Calculated properties

| Crystal | Theory | Remark | Result |
|---|---|---|---|
| amorphous cobalt-iron-zirconium-boron alloy (70 at.% Co, 10 at.% Fe, 5 at.% Zr and 15 at.% B) | DFT-r2SCAN | a learned potential made the glass | density ρ 8.209 g/cm^3; average atomic coordination 12.3; average bond length 2.479 Å; energy of formation 0.000450 eV per atom |
| a-Si23.8Al11.3Y6.7O26.2N32.1 | r2SCAN+rVV10 | a learned potential made the glass | density ρ 3.440 g/cm^3; E-modulus 165 GPa; mean coordination of the cations 4.49; average bond length 1.903 Å; energy of formation -2.09 eV per atom |